{"compound": "PdTl2Cl6", "space_group": "Fm-3m, no. 225", "system": "substitutional Sn on the Tl site, 1 in 8", "method": "DFT-PBEsol", "remark": "doubtful: the result may have an error that comes from the set-up or the analysis", "average distance from the impurity site to the 12 nearest atoms [angstrom]": 3.328}
{"compound": "Pt3Al", "space_group": "Pm-3m, no. 221", "system": "substitutional Si on the Pt site, 8.33% Si", "method": "DFT-r2SCAN", "average distance from the impurity site to the 12 nearest atoms [angstrom]": 2.723, "volume change per atom [%]": -0.953}
{"compound": "BaMg6Ag2", "space_group": "P4/mmm", "system": "In substituting for Mg (site 2 of 3), 2.08% In", "method": "DFT-r2SCAN", "average distance from the impurity site to the 12 nearest atoms [angstrom]": 3.173, "volume change per atom [%]": 0.079}
{"compound": "bct In", "system": "substitutional vanadium, 1 in 32", "method": "DFT-r2SCAN", "average distance from the impurity site to the 12 nearest atoms [angstrom]": 3.207, "volume change per atom [%]": -2.110}
{"compound": "NaPdTl2F6", "space_group": "I4/mmm, no. 139", "system": "substitutional Ge on the Tl site, 1 in 6", "method": "DFT-r2SCAN", "remark": "doubtful: the result may have an error that comes from the set-up or the analysis", "average distance from the impurity site to the 12 nearest atoms [angstrom]": 2.941}
{"compound": "cubic BaSnO3", "space_group": "Pm-3m", "system": "Lu substituting for Ba, 1 in 8", "method": "DFT-r2SCAN", "remark": "doubtful: the result may have an error that comes from the set-up or the analysis", "average distance from the impurity site to the 12 nearest atoms [angstrom]": 2.813}
{"compound": "Pd20Te7", "space_group": "R-3, no. 148", "system": "substitutional B on the Te site (12-fold site), 1 in 7", "method": "DFT-r2SCAN", "average distance from the impurity site to the 12 nearest atoms [angstrom]": 2.934, "volume change per atom [%]": -2.317}
{"compound": "vacancy-ordered double perovskite Rb2SnCl6", "system": "substitutional Sr on the Rb site, 1 in 8", "method": "DFT-PBEsol", "remark": "doubtful: a label or description may not fit the structure that was computed", "average distance from the impurity site to the 12 nearest atoms [angstrom]": 3.420}